* amorphous InGaZnO4 (cooled at 270 K/ps), Zn atom (bonded to 4 O; 2.84 Å from the defect) at interstitial H (charge -1; as a hydroxyl; nearest metals In at 2.5 Å, In at 2.5 Å, In at 2.8 Å, Zn at 2.8 Å and In at 3.0 Å): r2SCAN (remark: such values missed their lab check; a learned potential made the glass; metals trap two of the electrons, and in HSE06 such forms are almost never as stable as charge +1) quadrupole coupling C_Q of ⁶⁷Zn 25.6 MHz, field-gradient asymmetry η 0.67